Calculated properties

* SbO2At (Cmcm), +1% biaxial strain in the (001) plane: optB86b-vdW computed band gap 0.00 eV
* SnBrI3 (P21): rVV10 ΔE_f -0.76 eV/atom
* TiTaCu2 (Fm-3m): PET-OMAD-S (machine-learned potential) V/N 14.3 Å³/atom
* ZnWNb6 (#139): PET-OMat-S (machine-learned potential) ΔE_f 0.05 eV/atom
* Cd2SbI (I-42d): PET-MAD-S 1.6 (machine-learned potential) ΔE_f -0.38 eV/atom
* Ru2Nb (#71): PET-OMat-S (machine-learned potential) ΔE_f 0.02 eV/atom
* GaBP2 (#115): PET-OMAD-S (machine-learned potential) min. optical phonon freq. at Γ (imag. as negative) 157.9 cm^-1
* InZnPdRh (#35): HSEsol DOS near E_F (about ±0.4 eV) 0.243 states/eV per atom
* pyrite-type nickel disulfide (#205): r2SCAN+SOC DOS near E_F (about ±0.4 eV) 0.721 states/eV per atom
* SrK2S2 (P-3m1): DD-r2SCANH computed band gap 4.57 eV
* 8H-silicon carbide (#186), external pressure of 2 GPa: HSE06 computed band gap 2.66 eV [lab value: SiC (8H, P63mc) at ambient pressure: band gap = 2.86 eV (indirect, exciton gap)]
* SnZnCdSe4 (#82), (001) in-plane biaxial strain of +2%: r²SCAN (remark: without LO-TO splitting) highest-frequency Γ mode without LO–TO splitting 236 cm^-1